Calculated properties

[r2SCAN] tetragonal Cs2KPa2O7 [I4/mmm, No. 139]: hyperbolic spectral bandwidth Δ(ħω) = 0.05 eV, mean imaginary part of the interband dielectric function from 800 to 2500 nm = 3.6
[r2SCAN] monoclinic SrGa4Sn2 [C2/c, No. 15]: hyperbolic spectral bandwidth Δ(ħω) = 0.00 eV, mean imaginary part of the interband dielectric function from 800 to 2500 nm = 57
[r2SCAN] tetragonal NiCu3Al4 [P4/mmm, No. 123]: hyperbolic spectral bandwidth Δ(ħω) = 0.00 eV, mean imaginary part of the interband dielectric function from 800 to 2500 nm = 35
[r2SCAN] monoclinic Hf5Co4 [C2/m, No. 12]: hyperbolic spectral bandwidth Δ(ħω) = 0.00 eV, mean imaginary part of the interband dielectric function from 800 to 2500 nm = 45
[r2SCAN] orthorhombic La2YRu [Pnma, No. 62]: hyperbolic spectral bandwidth Δ(ħω) = 0.00 eV, mean imaginary part of the interband dielectric function from 800 to 2500 nm = 50
[r2SCAN] orthorhombic Sr2RhCu [Amm2, No. 38]: hyperbolic spectral bandwidth Δ(ħω) = 0.00 eV, mean imaginary part of the interband dielectric function from 800 to 2500 nm = 26
[r2SCAN] monoclinic Hf2Zr3Ni2 [C2/m, No. 12]: hyperbolic spectral bandwidth Δ(ħω) = 0.00 eV, mean imaginary part of the interband dielectric function from 800 to 2500 nm = 42
[r2SCAN] FeNi3 [Pmmm]: hyperbolic spectral bandwidth Δ(ħω) = 0.00 eV, mean imaginary part of the interband dielectric function from 800 to 2500 nm = 28
[r2SCAN] trigonal LiCaPt2Si2 [P-3m1, No. 164]: hyperbolic spectral bandwidth Δ(ħω) = 0.52 eV, mean imaginary part of the interband dielectric function from 800 to 2500 nm = 16
[r2SCAN] hexagonal SrGa2 [P6/mmm, No. 191]: hyperbolic spectral bandwidth Δ(ħω) = 0.00 eV, mean imaginary part of the interband dielectric function from 800 to 2500 nm = 15
[r2SCAN] tetragonal MoIr2Zn [P4/mmm, No. 123]: hyperbolic spectral bandwidth Δ(ħω) = 0.00 eV, mean imaginary part of the interband dielectric function from 800 to 2500 nm = 29
[r²SCAN+rVV10] triclinic Ag2PTeSe4 [P1, No. 1]: hyperbolic spectral bandwidth Δ(ħω) = 0.33 eV, mean imaginary part of the interband dielectric function from 800 to 2500 nm = 6.3
[r2SCAN] YScIr2Ga4 [Amm2]: hyperbolic spectral bandwidth Δ(ħω) = 0.00 eV, mean imaginary part of the interband dielectric function from 800 to 2500 nm = 28
[r2SCAN] monoclinic Mg8Ni2Pd [C2/m, No. 12]: hyperbolic spectral bandwidth Δ(ħω) = 0.00 eV, mean imaginary part of the interband dielectric function from 800 to 2500 nm = 31
[r2SCAN] tetragonal Ca2MgRh5B2 [P4/mbm, No. 127]: hyperbolic spectral bandwidth Δ(ħω) = 0.00 eV, mean imaginary part of the interband dielectric function from 800 to 2500 nm = 32
[r2SCAN] orthorhombic Ba2SrGa2Sn2 [Immm, No. 71]: hyperbolic spectral bandwidth Δ(ħω) = 0.22 eV, mean imaginary part of the interband dielectric function from 800 to 2500 nm = 11